Computed values

The reaction O-H* + Mo(NtBu)2(NMe2)2 → O-Mo(NtBu)(NHtBu)(NMe2)2* (Mo(NtBu)2(NMe2)2 = bis(tert-butylimido)bis(dimethylamido)molybdenum) on methylated amorphous SiO2 (a model of SiOCH), with 2.8 Si-CH3 and 1.4 OH per nm² (1.45 nm² cell, gas at 10 Pa) was studied in transition-state theory on ωB97M-V//r2SCAN+rVV10 (remark: r2SCAN+rVV10 missed its lab check on sticking probabilities; one patch of a glass that a learned potential made; the product can fall back, so it assumes a further step that takes 1 s; the slab may have a lower form; with estimated vibrations), where its log10 of the net rate per site in s⁻¹, ignoring competing reactions (150 °C) equals -1.4, its log10 of the net rate per site in s⁻¹, ignoring competing reactions (250 °C) equals -4.5, its log10 of the net rate per site in s⁻¹, ignoring competing reactions (350 °C) equals -6.5 and its log10 of the net rate per site in s⁻¹, ignoring competing reactions (450 °C) equals -8.0.

The reaction NH2* + AcOH → OAc* + NH3 (AcOH = acetic acid) on amorphous Si$_{3}$N$_{4}$ with surface densities of 4.3 NH$_{2}$ and 4.3 NH per nm² (1.16 nm² periodic slab, gas held at 10 Pa) was studied in transition-state theory on rev-vdW-DF2//r2SCAN+rVV10 (remark: this method missed its lab check on sticking probabilities; an unconfirmed saddle; its edge-sharing tetrahedra may be unusually reactive; one patch of a glass that a learned potential made; the slab has a lower form; with estimated vibrations), where its log10 of the net rate per site in s⁻¹, ignoring competing reactions (150 °C) equals -0.1, its log10 of the net rate per site in s⁻¹, ignoring competing reactions (250 °C) equals -0.2, its log10 of the net rate per site in s⁻¹, ignoring competing reactions (350 °C) equals -0.3 and its log10 of the net rate per site in s⁻¹, ignoring competing reactions (450 °C) equals -0.3.